First-principles data

| Compound | Space group | Theory | Re(ε) at 633 nm | Imaginary relative permittivity (2nk) at 633 nm |
|---|---|---|---|---|
| La₂FeCuC | P4/mmm, tetragonal | DFT-r2SCAN | 1.2 | 16 |